Computed values

Compound	Space group	Case	Method	Result
TaMoS4	Pm	-	PBE+D3(BJ)	mean density of states in a window of roughly ±0.2 eV centred on EF 0.443 states/eV per atom
Sc5AlN6	P2/m	O substituting for N (site 3 of 4), 1 in 12	DFT-PBEsol	substitution energy E_sub -3.05 eV